DFT results

LAK with a full core hole on r2SCAN geometries predicts that an O atom (neighbours Zn at 2.02 Å (which has 4 O), Zn at 2.06 Å (4 O), Zn at 2.09 Å (4 O), In at 2.12 Å (5 O); 2.34 Å from the defect) at an O vacancy (charge +2; the missing O was bonded to 3 In and 2 Zn; nearest metals Zn at 2.2 Å, In at 2.4 Å, In at 2.4 Å, Zn at 2.4 Å and In at 2.6 Å) in In-Zn-O in the amorphous phase (In:Zn at. ratio 1:2) (remark: such values missed their lab check; a learned potential made the glass) has an O K-edge absorption onset shift relative to the same atom without the defect of 0.34 eV and a change in oxygen K-edge X-ray absorption centroid energy from that of the same atom without the defect of -0.25 eV. LAK with a full core hole on r2SCAN geometries gives an O atom (of a hydroxyl; neighbours Ga at 2.01 Å (which has 5 O), Zn at 2.14 Å (4 O), In at 2.33 Å (6 O); H at 0.985 Å; 0.98 Å from the defect) at interstitial H (charge +1; as a hydroxyl; nearest metals Ga at 2.5 Å, Zn at 2.7 Å, In at 2.8 Å, Ga at 3.4 Å and Ga at 3.4 Å) in amorphous In-Ga-Zn-O (In:Ga:Zn = 1:3:2) (remark: such values missed their lab check; a learned potential made the glass) an O K-edge absorption onset shift relative to the same atom without the defect of 1.77 eV and a change in oxygen K-edge X-ray absorption centroid energy from that of the same atom without the defect of 0.65 eV. r2SCAN with half a core hole predicts that a hydroxyl's O at interstitial H (charge +1) in amorphous In-Ga-Zn-O (In:Ga:Zn = 2:2:1) (remark: such values missed their lab check; a learned potential made the glass; some sites include a lasting rearrangement of the glass) has an E_onset(defect) − E_onset(defect-free) for the O K edge of the same atom, averaged over 33 sites of 1.97 eV, a ΔE_onset (O K-edge XAS, same atom with defect minus without, min over 33 sites) of 1.13 eV, an O K-edge absorption onset shift relative to the same atom without the defect, maximum over 33 sites of 2.91 eV, a site-to-site variation in the shift of the oxygen K-edge onset (1σ, 33 sites) of 0.46 eV and an O K-edge XANES onset-energy shift relative to the defect-free host at the same atom, averaged over the 3 sites coordinated by 2 Ga of 2.18 eV. r2SCAN with a full core hole predicts that an O atom (neighbours Zn at 1.84 Å (which has 3 O), Zn at 1.98 Å (4 O), Zn at 2.00 Å (4 O), Zn at 2.02 Å (4 O); 3.3 Å from the defect) at an O vacancy (charge +2; the missing O was bonded to 4 Zn; nearest metals Zn at 2.4 Å, Zn at 2.5 Å, Zn at 2.7 Å, Zn at 2.8 Å and Zn at 3.2 Å) in amorphous Ga-Zn oxide (Ga:Zn = 1:2) (remark: such values missed their lab check; a learned potential made the glass) has an O K-edge absorption onset shift relative to the same atom without the defect of -0.40 eV and a change in oxygen K-edge X-ray absorption centroid energy from that of the same atom without the defect of 0.37 eV. r2SCAN with a full core hole predicts that an O atom (neighbours Zn at 1.89 Å (which has 4 O), Zn at 2.01 Å (4 O), Zn at 2.02 Å (4 O), In at 2.31 Å (5 O); 3.3 Å from the defect) at an O vacancy (charge +2; the missing O was bonded to 2 In and 2 Zn; nearest metals In at 2.1 Å, Zn at 2.4 Å, In at 2.5 Å, Zn at 2.7 Å and Zn at 2.9 Å) in amorphous In-Ga-Zn-O (In:Ga:Zn = 5:1:3) (remark: such values missed their lab check; a learned potential made the glass; includes a lasting rearrangement of the glass) has an O K-edge absorption onset shift relative to the same atom without the defect of -0.15 eV and a change in oxygen K-edge X-ray absorption centroid energy from that of the same atom without the defect of 0.08 eV. r2SCAN with half a core hole predicts that an O atom (neighbours Zn at 1.94 Å (which has 4 O), Zn at 1.97 Å (4 O), Zn at 1.98 Å (4 O), Zn at 2.05 Å (3 O); 2.85 Å from the defect) at an O vacancy (charge 0; the missing O was bonded to 4 Zn; nearest metals Zn at 1.3 Å, Zn at 1.7 Å, Zn at 1.8 Å, Zn at 2.9 Å and Zn at 3.5 Å) in Ga-Zn-O in the amorphous phase (Ga:Zn at. ratio 1:5) (remark: such values missed their lab check; a learned potential made the glass) has an O K-edge absorption onset shift relative to the same atom without the defect of -0.49 eV and a change in oxygen K-edge X-ray absorption centroid energy from that of the same atom without the defect of -0.04 eV. LAK with a full core hole on r2SCAN geometries predicts that an O atom (neighbours Ga at 1.90 Å (which has 3 O), Zn at 1.94 Å (4 O), In at 2.13 Å (5 O); 1.94 Å from the defect) at an O vacancy (charge 0; the missing O was bonded to 2 In, 1 Ga and 1 Zn; nearest metals Ga at 1.6 Å, In at 1.7 Å, Zn at 2.1 Å, In at 2.5 Å and In at 3.5 Å) in amorphous In-Ga-Zn-O (In:Ga:Zn = 2:3:1) (remark: such values missed their lab check; a learned potential made the glass) has an O K-edge absorption onset shift relative to the same atom without the defect of -0.22 eV and a change in oxygen K-edge X-ray absorption centroid energy from that of the same atom without the defect of -0.83 eV. r2SCAN with half a core hole gives an O atom (of a hydroxyl; neighbours In at 2.17 Å (which has 5 O), In at 2.37 Å (6 O), In at 2.55 Å (6 O); H at 0.993 Å; 0.99 Å from the defect) at interstitial H (charge +1; as a hydroxyl; nearest metals In at 2.4 Å, Zn at 2.6 Å, In at 2.6 Å, In at 2.9 Å and Ga at 3.0 Å) in amorphous In-Ga-Zn-O (In:Ga:Zn = 3:1:1) (remark: such values missed their lab check; a learned potential made the glass) an O K-edge absorption onset shift relative to the same atom without the defect of 1.89 eV and a change in oxygen K-edge X-ray absorption centroid energy from that of the same atom without the defect of 1.85 eV. r2SCAN with half a core hole gives an O atom (neighbours Zn at 1.87 Å (which has 3 O), In at 2.17 Å (6 O), In at 2.20 Å (5 O), In at 2.25 Å (5 O); 2.56 Å from the defect) at an O vacancy (charge +2; the missing O was bonded to 2 In, 1 Ga and 1 Zn; nearest metals In at 2.4 Å, In at 2.5 Å, Zn at 2.6 Å, Ga at 2.8 Å and Zn at 2.9 Å) in amorphous In-Ga-Zn-O (In:Ga:Zn = 2:1:3) (remark: such values missed their lab check; a learned potential made the glass) an O K-edge absorption onset shift relative to the same atom without the defect of 0.16 eV and a change in oxygen K-edge X-ray absorption centroid energy from that of the same atom without the defect of -0.35 eV. r2SCAN with half a core hole gives an O atom (of a hydroxyl; neighbours Ga at 1.92 Å (which has 4 O), Zn at 2.17 Å (4 O), In at 2.19 Å (6 O); H at 0.989 Å; 0.99 Å from the defect) at interstitial H (charge +1; as a hydroxyl; nearest metals Ga at 2.4 Å, Zn at 2.6 Å, Ga at 2.6 Å, In at 2.7 Å and In at 2.7 Å) in amorphous InGaZnO4 (cooled at 270 K/ps) (remark: such values missed their lab check; a learned potential made the glass) an O K-edge absorption onset shift relative to the same atom without the defect of 2.36 eV and a change in oxygen K-edge X-ray absorption centroid energy from that of the same atom without the defect of 1.43 eV. r2SCAN with half a core hole predicts that an O atom (of a hydroxyl; neighbours In at 2.23 Å (which has 6 O), In at 2.30 Å (6 O), In at 2.48 Å (6 O); H at 0.974 Å; 0.97 Å from the defect) at interstitial H (charge +1; as a hydroxyl; nearest metals In at 2.6 Å, Zn at 2.7 Å, In at 2.8 Å, In at 2.8 Å and Ga at 2.9 Å) in amorphous In-Ga-Zn-O (In:Ga:Zn = 5:1:6) (remark: such values missed their lab check; a learned potential made the glass) has an O K-edge absorption onset shift relative to the same atom without the defect of 2.13 eV and a change in oxygen K-edge X-ray absorption centroid energy from that of the same atom without the defect of 1.43 eV. LAK with a full core hole on r2SCAN geometries predicts that an O atom (neighbours In at 2.05 Å (which has 5 O), In at 2.06 Å (5 O), In at 2.16 Å (6 O); 2.6 Å from the defect) at an O vacancy (charge +2; the missing O was bonded to 4 In; nearest metals In at 2.3 Å, In at 2.4 Å, In at 2.5 Å, In at 2.8 Å and In at 3.0 Å) in In-Ga-O in the amorphous phase (In:Ga at. ratio 2:1) (remark: such values missed their lab check; a learned potential made the glass) has an O K-edge absorption onset shift relative to the same atom without the defect of -0.24 eV and a change in oxygen K-edge X-ray absorption centroid energy from that of the same atom without the defect of 0.01 eV.